DFT results

Compound  System  Functional  Remark  Result
Ca-doped layered hexagonal ZnO (25% of cation sites, layers held flat)  stress-free, one quasi-random Zn36Ca12O48 cell  r2SCAN+rVV10  -  effective coordination number (ECN) of Zn 4.2; mean bond distance of Zn to its bonded neighbours 2.035 angstrom; effective coordination number (ECN) of Ca 4.9; mean bond distance of Ca to its bonded neighbours 2.239 angstrom; effective coordination number (ECN) of O 4.2; mean bond distance of O to its bonded neighbours 2.075 angstrom
clean TiSi$_2$(001) with the C54 structure  reaction HfCl4 → HfCl3* + Cl* at a full inhibitor layer of pyridine (bound by pyridine → C5H4N* + H*; 3.8 per nm²), less one molecule per cell,, 1.57 nm² cell, gas at 10 Pa  transition-state theory on r2SCAN+rVV10  not checked against measurements; a higher saddle may lie on the way; the slab has a lower form; with estimated vibrations  Arrhenius activation energy of the surface reaction starting from the adsorbed state at 250 °C 0.62 eV; log10(ν / s⁻¹) of the reaction out of the adsorbed state at 250 °C 13.1; log10 k$_{fwd}$ (k$_{fwd}$ in s⁻¹, adsorbed reactant) at 250 °C 7.1; log10 of the reverse rate constant in s⁻¹ at 250 °C 12.5; log10 of the site-normalised forward rate (s⁻¹) at 250 °C, reverse step neglected 2.0
an O vacancy near the interface of amorphous Al2O3 on amorphous InGaZnO4  2.0 Å into the amorphous Al2O3 from interface 1, total charge +2, reaction: H in the O vacancy + H on a nearby anion → the vacancy + H2  HSE06 + transition-state theory with a kT/h prefactor  one path at one site in one model; not checked against measurements  log10(k$_{forward}$ [s⁻¹]), ZPE included, at 125 °C -4.9; log10(k$_{forward}$ [s⁻¹]), ZPE included, at 400 °C 2.6; base-10 logarithm of the reverse rate constant (s⁻¹) including zero-point energy at 125 °C 8.2; base-10 logarithm of the reverse rate constant (s⁻¹) including zero-point energy at 400 °C 10.3
amorphous In-Ga-Zn oxide (In:Ga:Zn = 4:1:1)  In atom (bonded to 6 O; 2.35 Å from the defect) at an O vacancy holding one H (charge -1; as H on metal; the missing O was bonded to 2 In and 2 Ga; nearest metals Ga at 1.8 Å, Ga at 2.2 Å, In at 2.3 Å, In at 2.3 Å and Ga at 3.4 Å)  HSE06 on r2SCAN geometries  such values missed their lab check, which had only other elements; a learned potential made the glass; the structure isn't a minimum in HSE06; it may ionize in a larger cell; metals trap two of the electrons, and in HSE06 such forms are almost never as stable as charge +1  quadrupole coupling constant C_Q of ¹¹⁵In -73 MHz
free-standing (001) slab of monoclinic (P21/c) HfO$_2$ with 8 cation layers  bare  r2SCAN+rVV10  not checked against measurements; the k-mesh can miss a band edge  electron affinity (EA) based on the bulk conduction band edge, averaged over the top and bottom surfaces 3.20 eV
sublimation 1/2 Cu2(C10H22N3)2(s) → CuC10H22N3(g) (C10H22N3 has SMILES CC(C)N=C([N-]C(C)C)NC(C)C)  molecular crystal, space group C2/c, 2 formula units per primitive cell  PBE0-D4//rev-vdW-DF2  the same calculation in rev-vdW-DF2 missed its lab check on differences between like compounds  E$_{sub}$ (no ZPE or thermal corrections) 279.3 kJ/mol; latent heat of sublimation at 298 K, estimated by subtracting 2RT from the static energy 274.4 kJ/mol
bare α-Al2O3(0001)  surface O atom (bonded to 3 Al, and to Al of the adsorbate; 0.2 Å below the adsorbate-free surface's top heavy atom; one of 3 alike) beside intact adsorbed AlMe3, coverage 0.73 per nm²  PBEsol ΔSCF on r2SCAN+rVV10 geometries  its lab check passed, but had no case like this; at best metastable, as a reacted form is lower  O 1s XPS binding energy referred to the vacuum level of the surface before adsorption and calibrated to a single measured peak 536.34 eV; O 1s relative binding energy (substrate line set to zero) 0.88 eV
aqueous conversion of [Sc(C2H5NO2)(OH)(H2O)4]²⁺ (pentagonal bipyramidal, singlet, ligand bound by 2 carboxyl O, protonated at amine N) to [Sc(C2H5NO2)(OH)(H2O)5]²⁺ (capped octahedral, singlet, ligand bound by 1 carboxyl O, protonated at amine N)  balanced by liquid water; ligand, in any protonation state: glycinate  PBE0-D3(BJ)/SMD//B3LYP-D4 with no outer waters  not checked against measurements  ΔG°(25 °C) 7.8 kJ/mol
gaseous Zr(tBu)Cl3  name: (tert-butyl)trichlorozirconium  ωB97M-V without VV10//ωB97X-D3(BJ)  not checked against measurements  static electronic polarizability (α$_{xx}$ + α$_{yy}$ + α$_{zz}$)/3 20.0 Å^3
single La interstitial in amorphous SiO$_2$ containing one OH group for every six Si atoms  charge 0, mean over cells' lowest sites  r2SCAN  this method missed its lab check; the glass is a bond-switching model  distance between La and the closest atom 2.21 angstrom
unpassivated Mo(110) surface  reaction MoCl3* → MoCl2* + Cl* (further dissociation; following MoCl5 → MoCl4* + Cl* and then MoCl4* → MoCl3* + Cl*; the grafted Mo is bonded to three Mo of the surface), 1.12 nm² cell  rev-vdW-DF2//r2SCAN+rVV10  not checked against measurements  barrier height 0.01 eV; reverse barrier 0.56 eV
regular O site near the interface between amorphous InGaZnO$_4$ and amorphous SiO$_2$ on top of it, model 2  2.9 Å into the amorphous SiO2 from interface 1, total charge +1, reaction: O-H → H on another O, sought towards the channel's middle  HSE06  one path at one site in one model; may include a change elsewhere in the stack; more than one step, with one saddle converged; not checked against measurements  activation barrier in the forward direction 0.57 eV; reverse barrier 2.78 eV